We ran MACE-MPA-0 (machine-learned potential) on tetragonal W-V-Mo-Cr compound W<sub>2</sub>VMo<sub>3</sub>Cr<sub>2</sub> (space group I4mm) and found that its Voigt–Reuss–Hill shear modulus is 112.4 GPa, its polycrystalline Young's modulus (Hill) is 302.6 GPa, its ω<sub>max</sub>(Γ) of the simulation cell is 307.4 1/cm, its ΔE<sub>mix</sub> vs. P4mm WMo<sub>2</sub>Cr and P4mm WV<sub>2</sub>Cr is -31.82 meV atom⁻¹, its Hill-averaged Poisson ratio is 0.346 and its longitudinal acoustic velocity (polycrystalline average) is 6.429 km/s. When ScPdAs (space group F-43m) is calculated with PBEsol, the harmonic average of the effective mass of holes over crystal directions is 0.212 m0, the Voigt–Reuss–Hill shear modulus is 43.70 GPa, the polycrystalline Young's modulus (Hill) is 117.0 GPa, the C11 is 156.6 GPa and the C12 is 102.6 GPa. When rhombohedral Li-Ca-Ru-Ga compound Li<sub>3</sub>CaRu<sub>2</sub>Ga<sub>6</sub> (space group R3m) is calculated with PBEsol, the formation energy from the elements is -0.34 eV per atom. When tetragonal Mo-Ir-Al compound MoIr<sub>2</sub>Al (space group P4/mmm) is calculated with AM05, the formation energy from the elements is -0.63 eV per atom. When orthorhombic OsK<sub>2</sub>O<sub>2</sub>Br<sub>3</sub>Cl (space group Fmm2) is calculated with MS0 (remark: doubtful), the electron band mass is 7.40 m0. When tetragonal ordered Hf<sub>0.5</sub>Ti<sub>0.5</sub>IrCuGa (space group P-4m2) is calculated with PBEsol+DMFT, the computed band-gap energy is 0.00 eV. We ran LDA on MoGeSi (space group I4mm) and found that its electronic DOS in a window of about ±0.2 eV centered on the Fermi energy is 0.126 states/eV per atom, its Voigt–Reuss–Hill shear modulus is 166.2 GPa, its polycrystalline Young's modulus (Hill) is 393.0 GPa, its C11 is 378.3 GPa, its C12 is 129.5 GPa and its C13 is 100.2 GPa. We ran r2SCAN+D3(BJ) on trigonal Ge<sub>3</sub>S<sub>4</sub>Se<sub>2</sub> (space group P3m1) and found that its volumetric mass density is 4.481 g/cc, its average nearest-neighbor distance ⟨d<sub>NN</sub>⟩ is 2.444 Å, its unit cell dimension a is 3.471 Å, its c-axis lattice parameter is 17.90 Å and its Ge-site bond length averaged over the 6 nearest neighbours is 2.454 Å.